HSE06 hybrid DFT run on Nb3Ir [Pm-3n], Co substituting for Nb, 1 in 24 finished: ΔE_sub = 2.0 eV
r2SCAN meta-GGA run on Ta4Mo3 [R-3m], neutral point defect Mo_Ta (site 2 of 2), simulation box of 28 atoms finished: maximum host-atom displacement Δr_max = 0.033 Å
WC run on Co7NiCu4 [P3m1] finished: average DOS within approximately ±0.4 eV of the Fermi level = 0.863 states/eV per atom, near-EF spin polarization = -42.87 %, maximum local spin moment = 1.645 Bohr magnetons
r2SCAN+D4+SOC run on AuBi2Sb (10-10) [R-3m], film 6.2 angstroms in thickness finished: average DOS within approximately ±0.2 eV of the Fermi level = 0.368 states/eV per atom